DFT results

formula  symmetry  case  theory  remark  substitution energy [eV]
Zn3Pt2Ge2  P63/mmc, hexagonal  indium atom occupying a zinc lattice site (InZn) (9-fold site), sublattice concentration 1/18  DFT (PBEsol)  -  0.79
discandium carbide  P-3m1, trigonal  rhenium atom occupying a scandium lattice site (ReSc), sublattice concentration 1/18  HSE06 hybrid DFT  -  1.45
thortveitite-type manganese pyrophosphate  -  bismuth atom occupying a manganese lattice site (BiMn), sublattice concentration 1/8  HSE06 hybrid DFT  not the ground state; doubtful: it includes the strain energy of another functional's geometry  4.07
In5Rh  I4/mcm, tetragonal  lead atom occupying an indium lattice site (PbIn) (10-fold site), sublattice concentration 1/20  vdW-DF-cx  doubtful: it includes the strain energy of another functional's geometry  0.48
ramsdellite titanium dioxide  -  chromium atom occupying a titanium lattice site (CrTi), sublattice concentration 1/8  r2SCAN meta-GGA  -  3.88
InAuLu  P31m, trigonal  cadmium atom occupying a gold lattice site (CdAu) (next to 3 In and 6 Lu), sublattice concentration 1/9  HSE06 hybrid DFT  doubtful: it includes the strain energy of another functional's geometry  1.31
fluorite-type Sn2Pt  Fm-3m, cubic  zirconium atom occupying a tin lattice site (ZrSn), sublattice concentration 1/16  r2SCAN meta-GGA  doubtful  -1.57
PdBi2MnO6  R3  Cr substituting for Mn, 1 in 4  r2SCAN meta-GGA  not the ground state; doubtful: the cells may be in different spin or electronic states, so their differences needn't come from the stated change  0.30
Pt3MgO6  Cmmm, orthorhombic  calcium atom occupying a magnesium lattice site (CaMg), sublattice concentration 1/6  r2SCAN-L  doubtful: it includes the strain energy of another functional's geometry  -1.04
manganese  I-43m, cubic  substitutional copper (CuMn) (site 1 of 4), sublattice concentration 1/29  MACE-MPA-0 (machine-learned potential)  -  0.60
NiSi  Pmmn  Ga substituting for Ni, 1 in 16  DFT (PBEsol)  -  2.99
SnIn3Pd12  P4/mmm, tetragonal  cadmium atom occupying an indium lattice site (CdIn) (site 1 of 2), sublattice concentration 1/6  r2SCAN+D3(BJ)-ATM  -  0.83
In5Ga3P8  P1  Pb substituting for In (site 1 of 5), 1 in 10  SevenNet-0 (machine-learned potential)  -  1.06
Ga5As4Sb  I-4, tetragonal  zinc atom occupying a gallium lattice site (ZnGa) (next to 4 As), sublattice concentration 1/20  HSE06 hybrid DFT  doubtful  0.89
BiSrLi  P4/nmm, tetragonal  zinc atom occupying a lithium lattice site (ZnLi), sublattice concentration 1/8  SevenNet-0 (machine-learned potential)  -  0.95
galena (lead sulfide)  Fm-3m, cubic  silver atom occupying a lead lattice site (AgPb), sublattice concentration 1/16  DFT-LDA  doubtful: it includes the strain energy of another functional's geometry  1.30
D022 tantalum trialuminide  -  lead atom occupying a tantalum lattice site (PbTa), sublattice concentration 1/9  r2SCAN meta-GGA  -  4.83
MoWNbS6  P3m1, trigonal  antimony atom occupying a sulfur lattice site (SbS) (site 1 of 6), sublattice concentration 1/24  HSE06+D3(BJ)  -  2.06
Al5In2As7  Cm, monoclinic  tin atom occupying an aluminum lattice site (SnAl) (site 2 of 5), sublattice concentration 1/15  DFT (PBEsol)  doubtful  1.46
AuAgS  P21/m, monoclinic  tellurium atom occupying a sulfur lattice site (TeS), sublattice concentration 1/12  rVV10  -  0.45
Ge2SiC  Pm, monoclinic  gallium atom occupying a silicon lattice site (GaSi) (next to 3 C), sublattice concentration 1/6  DFT (PBEsol)  -  -0.06
TiSTe  P2/m  I substituting for Te, 1 in 8  revTPSS  doubtful: it includes the strain energy of another functional's geometry  -0.24
Sn2S3Te  P3m1, trigonal  bismuth atom occupying a tellurium lattice site (BiTe), sublattice concentration 1/4  PET-MAD-S 1.6 (machine-learned potential)  doubtful: it includes the strain energy of another functional's geometry  0.26
Zn2SiO4  I-42d  Pt substituting for Si, 1 in 4  DFT-LDA  doubtful: it includes the strain energy of another functional's geometry  10.62